At the r2SCAN ΔSCF level, an In atom (neighbours O at 2.04, 2.10, 2.23, 2.29, 2.33 and 2.63 Å; nearest metal Ga at 2.92 Å; 3.8 Å from the defect) at an O vacancy (charge +2; the missing O was bonded to 1 In, 1 Ga and 1 Zn; nearest metals Ga at 1.7 Å, Zn at 2.4 Å, In at 2.9 Å, Zn at 3.1 Å and In at 3.6 Å) in amorphous InGaZnO4 (cooled at 270 K/ps) (remark: not checked against measurements; a learned potential made the glass; the structure isn't a minimum in HSE06; without the cell's charged background, about 0.2 eV higher per unit of positive charge) shows a core-level In 3d binding-energy shift (relative to its element's mean in the defect-free film) of 0.33 eV.
According to LAK ΔSCF on r2SCAN geometries, an In atom (neighbours O at 2.04, 2.06, 2.09 and 2.10 Å; nearest metal In at 3.29 Å; 2.84 Å from the defect) at interstitial H (charge +1; as a hydroxyl; nearest metals In at 2.7 Å, In at 2.8 Å, In at 3.1 Å, In at 3.2 Å and In at 3.2 Å) in amorphous In2O3 (remark: not checked against measurements; a learned potential made the glass; includes a lasting rearrangement of the glass; without the cell's charged background, about 0.2 eV higher per unit of positive charge) has a core-level In 3d binding-energy shift (relative to its element's mean in the defect-free film) of 0.86 eV.
At the r2SCAN ΔSCF level, an In atom (with a share of the trapped electrons; neighbours O at 2.16, 2.18, 2.32 and 2.36 Å; nearest metal In at 2.90 Å; 5.51 Å from the defect) at interstitial H (charge -1; as a hydroxyl; nearest metals In at 2.6 Å, In at 2.6 Å, Zn at 2.7 Å, Zn at 2.8 Å and Zn at 3.0 Å) in amorphous In-Ga-Zn oxide (In:Ga:Zn = 2:1:2) (remark: not checked against measurements; a learned potential made the glass; it may ionize in a larger cell; metals trap two of the electrons, and in HSE06 such forms are almost never as stable as charge +1; includes a lasting rearrangement of the glass; without the cell's charged background, about 0.2 eV higher per unit of positive charge) shows a core-level In 3d binding-energy shift (relative to its element's mean in the defect-free film) of -0.33 eV.